Simulation summary

W_Ga + H near the interface of amorphous Al₂O₃ on amorphous InGa₃Zn₂O₈, depth in a-InGa₃Zn₂O₈ = 6.3 Å, relative to interface 1
functional: r2SCAN meta-GGA
remark: one site in one model; includes a wider rearrangement of the stack; binding against interstitial H probably comes from the glass's unlike sites, not an attraction; an unsure charge correction; not checked against measurements
E_b (positive if bound) vs. interstitial H 5.5 Å into amorphous InGa₃Zn₂O₈, E_F at mid-gap of amorphous InGa₃Zn₂O₈: 0.83 eV